DFT results

rev-vdW-DF2 gives MoF₆* → MoF₅* + F* on Mo(111) (remark: this method puts whole depositions too far uphill) a ΔE_r (each adsorbed species calculated separately) of -2.36 eV.